Mg₃NbO₅ (#107) by DFT (r2SCAN) → density ρ 3.51 g/cc, formation energy ΔE_cp relative to the most competing phases 255 meV atom⁻¹, energy of cohesion 5.55 eV/atom
BaZrSe₂S (#62) by r²SCAN+rVV10 → density ρ 5.29 g/cc, formation energy ΔE_cp relative to the most competing phases 2 meV atom⁻¹, energy of cohesion 5.36 eV/atom
Co5SiB2 (I4/mcm) by DFT (r2SCAN) (remark: the magnetic order is undecided) → max. atomic moment 1.25 μ_B, spontaneous magnetization 0.86 T, unsigned degree of spin polarisation at E_F 3 %, E(lowest non-FM order) − E(FM) 2 meV per magnetic atom
Au₂RuO₅ (#11) by DFT (r2SCAN) → magnetization M 0.00 Bohr magnetons per atom